{"compound": "CrZn8", "space_group": "No. 139", "method": "r²SCAN", "interband contribution to ε2 at 3 eV": 15, "interband contribution to ε2 at 5 eV": 4.5}
{"compound": "Rb3CeNb2O8", "space_group": "P-3m1", "method": "r²SCAN+U", "E above hull [meV atom⁻¹]": 1, "crystal density [g cm⁻³]": 4.29}
{"compound": "C14H9NOS", "space_group": "No. 4", "method": "r²SCAN+rVV10", "Vzz(O) [×10²¹ V/m²]": -15.0, "oxygen electric field gradient (EFG) asymmetry parameter": 0.11, "magnitude of e²qQ/h at the O site [MHz]": 9.31, "highest O NQR frequency [MHz]": 2.79, "Vzz(N) [×10²¹ V/m²]": -8.24, "nitrogen electric field gradient (EFG) asymmetry parameter": 0.08}
{"compound": "CrON", "space_group": "No. 12", "method": "r²SCAN", "Vzz(Cr) [×10²¹ V/m²]": -3.08, "chromium electric field gradient (EFG) asymmetry parameter": 0.29, "magnitude of e²qQ/h at the Cr site [MHz]": 11.2, "highest Cr NQR frequency [MHz]": 5.66, "Vzz(O) [×10²¹ V/m²]": 2.83, "oxygen electric field gradient (EFG) asymmetry parameter": 0.87}